Computed values

crystal  space group  theory  electronic density of states near the Fermi level (within about 0.2 eV) [states/eV per atom]
GeNSc3  P4/mbm  r2SCAN-L  0.854